DFT results

According to r2SCAN meta-GGA, La4Ni2InB6 (Cmmm, #65) has a B_0 of 62 GPa.

According to r2SCAN meta-GGA, Ta3Mo (Fm-3m, #225) has a ΔE_f of -0.07 eV per atom.

At the Ziman's formula (on r2SCAN's electron-phonon coupling, with PBEsol's spin-orbit correction) level, TaVW (Imma, #74) shows a r2SCAN phonon-limited temperature coefficient of resistivity α at room temperature with any correction for spin-orbit coupling of 0.388 % per K.

According to r2SCAN meta-GGA, the (1 3 -3) surface plane of MgHg2Te3 (Cc, #9) has an E_surf of 0.22 J/m2.

According to r2SCAN meta-GGA, BaZn (Pnma, #62) has a ρ(300 K) of 124.1 μΩ-cm.

According to r2SCAN meta-GGA, Zr6AlO (R-3, #148) has a minimum over directions of the phonon-limited resistivity ρ at room temperature (r2SCAN, with SOC correction if any) of 74.51 μΩ-cm.

According to evGW0, Mg3ZnTe4 (P-43m) has a computed band gap of 3.59 eV.

According to HSE06 hybrid DFT, Y2Mo3O12 (Pba2, #32) has a ΔE_f of -2.57 eV per atom.

According to TASK, ordered MgTe0.75S0.25 (Pmm2, #25) has a computed E_g,dir^TASK − E_g,fund^TASK of 0.08 eV.

According to HSE06 hybrid DFT, Cu2InBS4 (I-42m, #121) has a computed direct gap E_g^dir of 1.40 eV and a computed SOC-corrected band gap of 1.40 eV.

At the r2SCAN meta-GGA level, beta-NaFeO2-type ZnGeN2 shows a lattice thermal conductivity along the a axis at room temperature from the Boltzmann transport equation with r2SCAN of 61.88 W/(m K), a κ_lat,b (300 K, BTE, r2SCAN) of 63.81 W/(m K), a c-axis phonon thermal conductivity κ_ph at room temperature (Boltzmann transport equation, r²SCAN meta-GGA) of 66.16 W/(m K), a MFP below which phonons contribute 50% of κ_lat at room temperature (r²SCAN, BTE) of 466.9 nm, an average lattice thermal conductivity κ_L at room temperature without isotope scattering (Boltzmann transport equation, r2SCAN) of 69.02 W/(m K) and a relative weight of four-phonon processes in the scattering of heat-conducting phonons at room temperature (r2SCAN Boltzmann transport) of 4.0 %.

According to r2SCAN meta-GGA, Ti2Zn2Al (Cmmm, #65) has a computed band gap of 0.00 eV.